{"compound": "IrPd5Al6", "space_group": "Immm", "method": "r2SCAN", "elastic shear modulus [GPa]": 50.4, "Young's modulus E [GPa]": 138, "negative ratio of transverse to axial strain": 0.37, "crystallographic density D_x [g/cc]": 8.70, "bulk modulus under hydrostatic loading [GPa]": 181, "A^U": 4.3}
{"compound": "Cs2Mg(SCN)4·2H2O", "space_group": "C2/c", "method": "r2SCAN+rVV10", "elastic shear modulus [GPa]": 8.3, "Young's modulus E [GPa]": 21.9, "negative ratio of transverse to axial strain": 0.31, "crystallographic density D_x [g/cc]": 2.58, "bulk modulus under hydrostatic loading [GPa]": 19.1, "A^U": 2.5}
{"compound": "C13H15BrO3", "space_group": "P21", "method": "r2SCAN+rVV10", "elastic shear modulus [GPa]": 4.7, "Young's modulus E [GPa]": 12.3, "negative ratio of transverse to axial strain": 0.32, "crystallographic density D_x [g/cc]": 1.61, "bulk modulus under hydrostatic loading [GPa]": 9.7, "A^U": 4.1}
{"compound": "CaCu2AgAs2", "space_group": "P-3m1", "method": "r2SCAN", "elastic shear modulus [GPa]": 22.2, "Young's modulus E [GPa]": 60.6, "negative ratio of transverse to axial strain": 0.36, "crystallographic density D_x [g/cc]": 6.47, "bulk modulus under hydrostatic loading [GPa]": 66.2, "A^U": 4.8}
{"compound": "Ti3Co2Zn3", "space_group": "P-62m", "method": "r2SCAN", "elastic shear modulus [GPa]": 56.7, "Young's modulus E [GPa]": 149, "negative ratio of transverse to axial strain": 0.32, "crystallographic density D_x [g/cc]": 6.77, "bulk modulus under hydrostatic loading [GPa]": 135, "A^U": 0.04}
{"compound": "SmZnTl", "space_group": "P63/mmc", "method": "r2SCAN", "elastic shear modulus [GPa]": 48.1, "Young's modulus E [GPa]": 117, "negative ratio of transverse to axial strain": 0.21, "crystallographic density D_x [g/cc]": 9.74, "bulk modulus under hydrostatic loading [GPa]": 66.0, "A^U": 0.33}
{"compound": "SrPdZn", "space_group": "P63/mmc", "method": "r2SCAN", "elastic shear modulus [GPa]": 21.1, "Young's modulus E [GPa]": 56.1, "negative ratio of transverse to axial strain": 0.33, "crystallographic density D_x [g/cc]": 6.00, "bulk modulus under hydrostatic loading [GPa]": 50.2, "A^U": 0.42}
{"compound": "La12AlSi5", "space_group": "Immm", "method": "r2SCAN", "elastic shear modulus [GPa]": 22.2, "Young's modulus E [GPa]": 56.7, "negative ratio of transverse to axial strain": 0.28, "crystallographic density D_x [g/cc]": 5.57, "bulk modulus under hydrostatic loading [GPa]": 42.7, "A^U": 0.17}
{"compound": "RhPd5Zn6", "space_group": "Cmmm", "method": "r2SCAN", "elastic shear modulus [GPa]": 43.7, "Young's modulus E [GPa]": 121, "negative ratio of transverse to axial strain": 0.38, "crystallographic density D_x [g/cc]": 10.3, "bulk modulus under hydrostatic loading [GPa]": 166, "A^U": 8.0}
{"compound": "YZrF7", "space_group": "P21", "method": "r2SCAN", "elastic shear modulus [GPa]": 31.5, "Young's modulus E [GPa]": 78.6, "negative ratio of transverse to axial strain": 0.25, "crystallographic density D_x [g/cc]": 3.73, "bulk modulus under hydrostatic loading [GPa]": 49.3, "A^U": 3.2}
{"compound": "ErAl3 (erbium trialuminide)", "space_group": "R-3m", "method": "r2SCAN", "elastic shear modulus [GPa]": 67.9, "Young's modulus E [GPa]": 160, "negative ratio of transverse to axial strain": 0.18, "crystallographic density D_x [g/cc]": 5.51, "bulk modulus under hydrostatic loading [GPa]": 83.6, "A^U": 0.11, "measured": "ErAl3 (Pm-3m): density 5.498 g/cm³ (X-ray density)"}
{"compound": "VMo5Ge2", "space_group": "P-4m2", "method": "r2SCAN", "elastic shear modulus [GPa]": 130, "Young's modulus E [GPa]": 330, "negative ratio of transverse to axial strain": 0.28, "crystallographic density D_x [g/cc]": 9.53, "bulk modulus under hydrostatic loading [GPa]": 245, "A^U": 0.12}